{"formula": "AuNiPdSn", "sg": "P3m1", "xc": "PBEsol", "formation enthalpy [eV atom⁻¹]": -0.07}
{"formula": "Cu₆GaSn", "sg": "P-6m2", "case": "superlattice with 1/1 periodicity", "xc": "r2SCAN", "remark": "doubtful: it includes the strain energy of another functional's geometry", "formation enthalpy [eV atom⁻¹]": -0.01}
{"formula": "HfTiTaNbN4", "sg": "P2", "case": "2 + 2 superlattice", "xc": "LAK", "remark": "doubtful: it includes the strain energy of another functional's geometry", "formation enthalpy [eV atom⁻¹]": -1.37}
{"formula": "LuSbPNF₂", "sg": "Pm", "case": "superlattice with 2/2 periodicity", "xc": "PBEsol", "remark": "doubtful: it includes the strain energy of another functional's geometry", "formation enthalpy [eV atom⁻¹]": -1.63}
{"formula": "SnSi", "sg": "R-3m", "xc": "SCAN", "remark": "doubtful: it includes the strain energy of another functional's geometry", "formation enthalpy [eV atom⁻¹]": 0.26}
{"formula": "YInOSe", "sg": "Pmm2", "xc": "PBEsol", "remark": "doubtful: it includes the strain energy of another functional's geometry", "formation enthalpy [eV atom⁻¹]": -1.53}
{"formula": "CdZnTe₂", "sg": "I-42d", "xc": "PBE", "remark": "doubtful: it includes the strain energy of another functional's geometry", "formation enthalpy [eV atom⁻¹]": -0.44}
{"formula": "AuAgInSn", "sg": "P2/m", "case": "superlattice with 2/2 periodicity", "xc": "PBE+D3(BJ)", "remark": "doubtful: it includes the strain energy of another functional's geometry", "formation enthalpy [eV atom⁻¹]": -0.06}
{"formula": "Sn₂Pb₂Se₂TeS", "sg": "P4/mmm", "case": "superlattice with 1/1 periodicity", "xc": "PBEsol", "formation enthalpy [eV atom⁻¹]": -0.42}
{"formula": "HfZrTa₂S₈", "sg": "P2/m", "xc": "PBE+D3(BJ)", "formation enthalpy [eV atom⁻¹]": -1.39}
{"formula": "HfZrNb₂Se₈", "sg": "P2/m", "xc": "rev-vdW-DF2", "formation enthalpy [eV atom⁻¹]": -1.07}
{"formula": "cubic perovskite BaSnO₃", "xc": "r2SCAN", "remark": "doubtful: it includes the strain energy of another functional's geometry", "formation enthalpy [eV atom⁻¹]": -2.47}